DFT results

When the reaction SiH3CH3* → SiH2CH3* + H* on Si-terminated C54-TiSi2(111) precovered with 1.7 C6H6 per nm² (1.82 nm² cell) is calculated with r2SCAN+rVV10//rev-vdW-DF2 (remark: the same calculation in rev-vdW-DF2 missed its lab check on clean surfaces' barriers; any barrier to entering the layer is left out), the energy of the transition state relative to the gas-phase reactant is -0.43 eV.